compound	space group	functional	result
Li4Sm3Ge4	Immm, orthorhombic	DFT (r2SCAN)	density ρ 5.93 g cm⁻³; signed distance to the hull of all other phases (positive above) -9 meV per atom; DOS(E_F) 0.23 per eV per atom
SrGaGe	P6_3/mmc, hexagonal	DFT (r2SCAN)	density ρ 5.11 g cm⁻³; signed distance to the hull of all other phases (positive above) -11 meV per atom; crystal binding energy relative to isolated atoms 3.47 eV/atom; DOS(E_F) 0.33 per eV per atom